Simulation summary

compound & system & theory & remark & mean E_ads per O from H₂O(g) with release of H₂(g), negative for exothermic adsorption [eV] \\
\hline
a layer of atomic O on the Co/Si-terminated CoSi(100) surface & 10.3 O atoms/nm² & rev-vdW-DF2 & this method missed its lab check on pure metals; the clean slab may be magnetic; metastable, as a structure with a displaced host atom lies lower & -0.23 \\
layer of O atoms adsorbed on the Ru(101̄1) surface & oxygen coverage 4.5 nm⁻² & rev-vdW-DF2 & this method missed its lab check on pure metals & -0.59 \\
layer of atomic O on the ferromagnetic Co(0001) surface & oxygen coverage 4.2 nm⁻² & rev-vdW-DF2 & this method missed its lab check on pure metals & -0.31 \\
layer of O atoms adsorbed on the Pd(111) surface & oxygen coverage 10.1 nm⁻² & rev-vdW-DF2 & this method missed its lab check on pure metals & 1.49 \\
layer of atomic O on the ferromagnetic Ni(111) surface & oxygen coverage 4.2 nm⁻² & rev-vdW-DF2 & this method missed its lab check on pure metals & -0.05 \\